{"formula": "bare buckled-dimer Ge(100), p(2×2) cell, following nitrogen adsorption to 12.5 × 10¹⁴ cm⁻²", "case": "reaction 1/2 N2(g) → N(surface), simulation cell with a 1.28 nm² cross-section parallel to the surface", "xc": "HSE06//r²SCAN+rVV10", "remark": "r2SCAN+rVV10 missed its lab check on metals; a rebuilt layer, which a real surface needn't reach", "mean reaction energy (from zero up to this coverage) [eV]": 0.19, "mean reaction energy (from 9.4 per nm² up to this coverage) [eV]": 0.03}
{"formula": "Cl/4H-SiC(112̄0) at 18.6 Cl per nm², starting from the bare surface", "case": "reaction Cl(g) → Cl(surface), simulation cell with a 1.07 nm² cross-section parallel to the surface", "xc": "RPBE//r²SCAN+rVV10", "remark": "r2SCAN+rVV10 missed its lab check on metals; a rebuilt layer, which a real surface needn't reach", "mean reaction energy (from zero up to this coverage) [eV]": -2.39}
{"formula": "initially clean α-Al₂O₃(11̄02) surface with 4.1 O atoms per nm² each replaced by 2 F", "case": "reaction O(surface) + F2(g) → 2 F(surface) + 1/2 O2(g), simulation cell with a 1.22 nm² cross-section parallel to the surface", "xc": "HSE06//r²SCAN+rVV10", "remark": "not checked against measurements; a rebuilt layer, which a real surface needn't reach", "mean reaction energy (from zero up to this coverage) [eV]": -5.29}
{"formula": "amorphous SiO₂ with free OH (rearranged, 4.1 HF adsorbed per nm²)", "case": "reaction HF(g) → HF(surface, split or whole), simulation cell with a 1.45 nm² cross-section parallel to the surface", "xc": "r²SCAN+rVV10", "remark": "not checked against measurements; a rebuilt layer, which a real surface needn't reach; its edge-sharing tetrahedra may be unusually reactive; one patch of a glass that a learned potential made", "mean reaction energy (from 2.8 per nm² up to this coverage) [eV]": -0.88}
{"formula": "fluorinated anatase TiO₂(001) with 4.7 terminal F/nm², after 2:1 F-for-O substitution at 2.3 O/nm²", "case": "reaction O(surface) + 2 HF(g) → 2 F(surface) + H2O(g), simulation cell with a 1.28 nm² cross-section parallel to the surface", "xc": "r²SCAN+rVV10", "remark": "not checked against measurements; a rebuilt layer, which a real surface needn't reach", "mean reaction energy (from zero up to this coverage) [eV]": -1.54, "mean reaction energy (from 1.6 per nm² up to this coverage) [eV]": -1.53}